r2SCAN predicts that Ti2TaNbC3 (space group P21/m) (m/n superlattice, m = 2, n = 2) has an E_f of -0.88 eV atom⁻¹.
r2SCAN gives La2Au8InAg (space group P-4m2) (m/n superlattice, m = 2, n = 2) an E_f of -0.51 eV atom⁻¹.
r2SCAN predicts that LaCuAuGaGe (space group P-4m2) (m/n superlattice, m = 2, n = 2) has an E_f of -0.62 eV atom⁻¹.
r2SCAN predicts that FeIr4ZnGa2 (space group P4/mmm) has an E_f of -0.39 eV atom⁻¹.
r2SCAN predicts that Mg3Cd3SeSTe4 (space group Cm) (m/n superlattice, m = 1, n = 1) has an E_f of -0.92 eV atom⁻¹.
r2SCAN predicts that ordered CaRhSi0.5Ge0.5N (space group P4mm) (m/n superlattice, m = 1, n = 1) has an E_f of -1.01 eV atom⁻¹.
LDA gives 3R-tungsten disulphide (space group R3m) an E_f of -1.19 eV atom⁻¹. In experiments on WS2 (P63/mmc), the formation enthalpy is -259.41 kJ/mol (298 K).
PBEsol gives Ti2SnP (space group P63/mmc) an E_f of -0.87 eV atom⁻¹.
SevenNet-l3i5+D3(BJ) (machine-learned potential) predicts that a two-dimensional crystal of LuOBr (lutetium oxide bromide) has an E_f of -3.10 eV atom⁻¹.
r2SCAN gives V2Rh (space group C2/m) an E_f of -0.30 eV atom⁻¹.
LAK predicts that Ir3Rh3Sn2 (space group R-3m) (1 + 1 superlattice) (remark: doubtful: it includes the strain energy of another functional's geometry) has an E_f of -0.07 eV atom⁻¹.
PBEsol gives InCu (space group P63/mmc) an E_f of 0.04 eV atom⁻¹.
PET-OMat-S (machine-learned potential) gives WIr2Pt2 (space group P4/n) (m/n superlattice, m = 2, n = 2) an E_f of -0.22 eV atom⁻¹.
r2SCAN+SOC gives ordered BaMg0.75Cd0.25 (space group Im-3m) an E_f of -0.12 eV atom⁻¹.
HSE06 predicts that RbScSeS (space group Pc) (m/n superlattice, m = 2, n = 2) has an E_f of -1.85 eV atom⁻¹.
PBEsol gives ordered Pd3Al0.5In0.5 (space group Fm-3m) (m/n superlattice, m = 1, n = 1) an E_f of -0.52 eV atom⁻¹.
r2SCAN+rVV10 predicts that RbTlF2 (space group Amm2) (m/n superlattice, m = 3, n = 3) has an E_f of -2.36 eV atom⁻¹.
LDA predicts that ordered SrAl0.5In0.5Bi2 (space group Pmma) (m/n superlattice, m = 2, n = 2) (remark: doubtful: it includes the strain energy of another functional's geometry) has an E_f of -0.46 eV atom⁻¹.
mBEEF predicts that CsBaSb (space group P4/nmm) (remark: doubtful: it includes the strain energy of another functional's geometry) has an E_f of -0.91 eV atom⁻¹.
LDA gives Mg2ScN (space group R-3m) (remark: doubtful: it includes the strain energy of another functional's geometry) an E_f of -0.53 eV atom⁻¹.
HSE06 gives MgZrO3 (space group R3c) an E_f of -3.29 eV atom⁻¹.
r2SCAN predicts that CaC2-type barium dioxide (remark: doubtful: two programs disagree under PBEsol) has an E_f of -2.14 eV atom⁻¹. Experiment gives it a formation enthalpy of -152.4 kcal/mol (291 K).
PET-OMat-S (machine-learned potential) predicts that CoNi3Se2S2 (space group P-42m) (m/n superlattice, m = 2, n = 2) has an E_f of -0.30 eV atom⁻¹.
TM gives Mo2CoCu (space group Pmm2) (remark: doubtful: it includes the strain energy of another functional's geometry) an E_f of 0.16 eV atom⁻¹.
PET-OMat-S (machine-learned potential) gives YCu4In (space group F-43m) an E_f of -0.28 eV atom⁻¹.
RPA@r2SCAN predicts that L11 PtAg (space group R-3m) has an E_f of -0.06 eV atom⁻¹.
LDA gives VGe2 (vanadium digermanide) (space group I4/mmm) an E_f of -0.22 eV atom⁻¹.
TM predicts that InAu3Sb (space group Pmmn) (remark: doubtful: it includes the strain energy of another functional's geometry) has an E_f of -0.05 eV atom⁻¹.
RPA@PBEsol gives 1T-vanadium(IV) telluride (space group P-3m1) (remark: doubtful: it includes the strain energy of another functional's geometry) an E_f of -0.41 eV atom⁻¹.
r2SCAN gives YZrCo2Al (space group Imm2) an E_f of -0.30 eV atom⁻¹.
r2SCAN predicts that Hf2Ta2WRu (space group Pmm2) (m/n superlattice, m = 2, n = 2) has an E_f of -0.19 eV atom⁻¹.
r2SCAN-L gives W2IrPt (space group P2/m) (m/n superlattice, m = 2, n = 2) (remark: doubtful: it includes the strain energy of another functional's geometry) an E_f of -0.24 eV atom⁻¹.